Relaxed structures from a DFT study of the etch step CF4(g) → CF3 (on 2 Ti) + F (on 1 Ti) (CF4 breaking its C-F bond) on bare TiN(100)

They can include metastable forms and reference structures, such as a clean host or a free molecule. Learned potentials proposed many of the starting structures, and made any amorphous part.

A slab (CF4N52Ti52), relaxed in r2SCAN+rVV10 with the first 52 atoms held:
109
Lattice="10.77 0 0 0 10.77 0 0 0 25" pbc="T T F"
N 0 0 6
Ti 2.071 0.414 6
N 4.142 0.828 6
Ti 6.213 1.243 6
N 8.285 1.657 6
Ti 10.356 2.071 6
N 1.657 2.485 6
Ti 3.728 2.9 6
N 5.799 3.314 6
Ti 7.87 3.728 6
N 9.941 4.142 6
Ti 1.243 4.557 6
N 3.314 4.971 6
Ti 5.385 5.385 6
N 7.456 5.799 6
Ti 9.527 6.213 6
N 0.828 6.628 6
Ti 2.9 7.042 6
N 4.971 7.456 6
Ti 7.042 7.87 6
N 9.113 8.285 6
Ti 0.414 8.699 6
N 2.485 9.113 6
Ti 4.557 9.527 6
N 6.628 9.941 6
Ti 8.699 10.356 6
Ti 0 0 8.112
N 2.071 0.414 8.112
Ti 4.142 0.828 8.112
N 6.213 1.243 8.112
Ti 8.285 1.657 8.112
N 10.356 2.071 8.112
Ti 1.657 2.485 8.112
N 3.728 2.9 8.112
Ti 5.799 3.314 8.112
N 7.87 3.728 8.112
Ti 9.941 4.142 8.112
N 1.243 4.557 8.112
Ti 3.314 4.971 8.112
N 5.385 5.385 8.112
Ti 7.456 5.799 8.112
N 9.527 6.213 8.112
Ti 0.828 6.628 8.112
N 2.9 7.042 8.112
Ti 4.971 7.456 8.112
N 7.042 7.87 8.112
Ti 9.113 8.285 8.112
N 0.414 8.699 8.112
Ti 2.485 9.113 8.112
N 4.557 9.527 8.112
Ti 6.628 9.941 8.112
N 8.699 10.356 8.112
N 0 0 10.242
Ti 2.072 0.415 10.227
N 4.142 0.828 10.242
Ti 6.213 1.242 10.229
N 8.285 1.657 10.242
Ti 10.356 2.07 10.227
N 1.656 2.485 10.241
Ti 3.728 2.899 10.227
N 5.8 3.314 10.242
Ti 7.87 3.73 10.227
N 9.941 4.143 10.243
Ti 1.244 4.556 10.228
N 3.314 4.971 10.242
Ti 5.386 5.385 10.228
N 7.456 5.799 10.241
Ti 9.526 6.218 10.231
N 0.828 6.627 10.242
Ti 2.898 7.042 10.227
N 4.971 7.456 10.242
Ti 7.047 7.871 10.232
N 9.114 8.285 10.236
Ti 0.41 8.698 10.231
N 2.485 9.113 10.243
Ti 4.558 9.528 10.227
N 6.628 9.941 10.24
Ti 8.699 10.352 10.231
Ti 0.001 0 12.237
Ti 4.142 0.828 12.238
Ti 8.284 1.659 12.238
Ti 1.657 2.485 12.237
Ti 5.799 3.313 12.238
Ti 9.941 4.143 12.238
Ti 3.315 4.97 12.238
Ti 7.455 5.797 12.236
Ti 0.83 6.627 12.237
Ti 4.969 7.457 12.236
Ti 9.115 8.284 12.245
Ti 2.485 9.113 12.238
Ti 6.627 9.943 12.237
N 2.071 0.415 12.392
N 6.213 1.243 12.394
N 10.356 2.072 12.393
N 3.728 2.9 12.393
N 7.87 3.728 12.394
N 1.243 4.556 12.392
N 5.385 5.385 12.395
N 9.527 6.211 12.391
N 2.9 7.041 12.392
N 7.041 7.87 12.386
N 0.416 8.7 12.394
N 4.556 9.527 12.394
N 8.698 10.358 12.39
F 9.047 8.281 14.849
F 7.073 9.039 15.345
F 7.455 6.906 15.383
C 7.965 8.101 15.615
F 8.329 8.189 16.881

A slab (CF4N52Ti52), relaxed in r2SCAN+rVV10 with the first 52 atoms held:
109
Lattice="10.77 0 0 0 10.77 0 0 0 25" pbc="T T F"
N 0 0 6
Ti 2.071 0.414 6
N 4.142 0.828 6
Ti 6.213 1.243 6
N 8.285 1.657 6
Ti 10.356 2.071 6
N 1.657 2.485 6
Ti 3.728 2.9 6
N 5.799 3.314 6
Ti 7.87 3.728 6
N 9.941 4.142 6
Ti 1.243 4.557 6
N 3.314 4.971 6
Ti 5.385 5.385 6
N 7.456 5.799 6
Ti 9.527 6.213 6
N 0.828 6.628 6
Ti 2.9 7.042 6
N 4.971 7.456 6
Ti 7.042 7.87 6
N 9.113 8.285 6
Ti 0.414 8.699 6
N 2.485 9.113 6
Ti 4.557 9.527 6
N 6.628 9.941 6
Ti 8.699 10.356 6
Ti 0 0 8.112
N 2.071 0.414 8.112
Ti 4.142 0.828 8.112
N 6.213 1.243 8.112
Ti 8.285 1.657 8.112
N 10.356 2.071 8.112
Ti 1.657 2.485 8.112
N 3.728 2.9 8.112
Ti 5.799 3.314 8.112
N 7.87 3.728 8.112
Ti 9.941 4.142 8.112
N 1.243 4.557 8.112
Ti 3.314 4.971 8.112
N 5.385 5.385 8.112
Ti 7.456 5.799 8.112
N 9.527 6.213 8.112
Ti 0.828 6.628 8.112
N 2.9 7.042 8.112
Ti 4.971 7.456 8.112
N 7.042 7.87 8.112
Ti 9.113 8.285 8.112
N 0.414 8.699 8.112
Ti 2.485 9.113 8.112
N 4.557 9.527 8.112
Ti 6.628 9.941 8.112
N 8.699 10.356 8.112
N -0.001 0 10.242
Ti 2.071 0.413 10.227
N 4.142 0.829 10.241
Ti 6.214 1.244 10.226
N 8.284 1.657 10.243
Ti 10.355 2.071 10.226
N 1.657 2.485 10.241
Ti 3.728 2.9 10.227
N 5.799 3.314 10.242
Ti 7.869 3.731 10.23
N 9.941 4.143 10.241
Ti 1.241 4.556 10.227
N 3.314 4.971 10.242
Ti 5.388 5.386 10.231
N 7.456 5.798 10.237
Ti 9.523 6.215 10.232
N 0.828 6.627 10.241
Ti 2.9 7.042 10.226
N 4.971 7.457 10.242
Ti 7.045 7.867 10.231
N 9.113 8.285 10.238
Ti 0.411 8.698 10.23
N 2.484 9.112 10.242
Ti 4.556 9.527 10.226
N 6.627 9.941 10.242
Ti 8.698 10.353 10.229
Ti 0 0.001 12.238
Ti 4.141 0.829 12.237
Ti 8.284 1.657 12.238
Ti 1.657 2.485 12.237
Ti 5.799 3.313 12.238
Ti 9.943 4.139 12.235
Ti 3.314 4.97 12.237
Ti 7.455 5.798 12.242
Ti 0.831 6.627 12.235
Ti 4.968 7.457 12.236
Ti 9.113 8.285 12.24
Ti 2.484 9.113 12.237
Ti 6.626 9.943 12.236
N 2.071 0.414 12.392
N 6.212 1.243 12.392
N 10.356 2.071 12.392
N 3.727 2.9 12.392
N 7.871 3.726 12.394
N 1.242 4.556 12.393
N 5.384 5.385 12.394
N 9.528 6.212 12.383
N 2.899 7.042 12.392
N 7.039 7.872 12.383
N 0.415 8.698 12.394
N 4.556 9.527 12.392
N 8.698 10.356 12.394
F 7.66 6.044 14.941
F 8.908 7.825 15.025
F 9.739 5.89 15.532
C 8.661 6.645 15.585
F 8.306 6.832 16.843
